We ran r2SCAN meta-GGA on Bi2CdO6 in Pnnm, orthorhombic and found that its bulk modulus is 126 GPa.
We ran r2SCAN+rVV10 on Be(NO3)2 in I-42d and found that its bulk modulus is 11 GPa.
We ran r2SCAN+U on Co3O2(BO3) in Pbam and found that its bulk modulus is 188 GPa.
When Al2SiO5 in Cc, monoclinic is calculated with r2SCAN meta-GGA, the bulk modulus is 253 GPa. In experiments on Al2SiO5 (phase not stated), the bulk modulus is 156 GPa.